Compound; System; Theory; Remark; Transition level above valence band of amorphous InGaZnO4 (+1/0) [eV]
Si vacancy decorated with 4 H near the a-SiO₂/a-InGaZnO₄ heterointerface; 1.8 Å into the amorphous SiO2 from interface 1; HSE06; "one site in one model; this method missed its lab check"; 0.90